According to r2SCAN, F substituting for O complexed with Sn substituting for Hf in monoclinic HfO2 (#14) (charge +1, on the O site with 3 Hf at 2.04 to 2.14 Å, atom: Hf with 6 O at 2.03 to 2.23 Å and 1 F at 2.16 Å, 2.2 Å from the defect) has a Bader charge of Hf (ground state) of 2.67 e and a change in the Bader charge of Hf (from the perfect crystal) of 0.02 e.